{"compound": "Ba2CaAu2", "space_group": "P4/mbm", "method": "DFT-r2SCAN", "bulk modulus [GPa]": 30}